{"compound": "substitutional Pt on the Ti site at the TiSi(111)/Si(001) interface", "system": "areal density 1.12 × 10¹⁴ cm⁻²", "method": "HSE06", "remark": "another sort of site lies lower; a nearly equal site gives another shift; an idealized interface; the same calculation in r2SCAN failed its lab check", "electron Schottky barrier height [eV]": 0.47, "SBH for holes [eV]": 0.68}
{"compound": "Ta-terminated Ta2N(10−11) (ε-Fe2N type) covered by Ir(001)", "method": "r2SCAN+rVV10", "remark": "this method failed its lab check", "work of separation [J/m2]": 6.22, "min(W_sep, 2γ_metal) [J/m2]": 6.22, "equilibrium wetting angle θ_eq [degrees]": 41}
{"compound": "PdPb2 in contact with Si(111)", "method": "r2SCAN", "interface energy per unit area [J/m2]": 0.47}
{"compound": "Pt3Si on 6H-SiC(0001)", "method": "r2SCAN", "interface energy per unit area [J/m2]": 0.35}
{"compound": "LaAl0.25Lu0.75O3/Ba0.5Pb0.5HfO3 heterostructure, pseudomorphic on LaInO3(001)", "method": "a dielectric-dependent hybrid with spin–orbit coupling", "remark": "this method failed a lab check: barrier for electrons", "CBO (Ba0.5Pb0.5HfO3 − LaAl0.25Lu0.75O3) [eV]": -1.809}
{"compound": "VTe2 contact to ML PdS2", "method": "r2SCAN+rVV10 with HSE06 band edges", "remark": "this method failed a lab check: a barrier's change between two contacts, against spectra", "Schottky barrier to the conduction band [eV]": 0.89, "Schottky barrier to the valence band [eV]": 1.347}
{"compound": "AgScO2(0001)/rhombohedral MoS2(0001) junction", "method": "r2SCAN+rVV10", "work of separation [J/m2]": 1.04, "smallest cross-interface atomic separation [Å]": 2.32, "dipole-induced potential shift at the interface [eV]": -0.69}
{"compound": "GaAs(110)/orthorhombic BaTiO3(010) junction", "method": "r2SCAN+rVV10", "work of separation [J/m2]": 1.14, "smallest cross-interface atomic separation [Å]": 1.97, "dipole-induced potential shift at the interface [eV]": 1.65}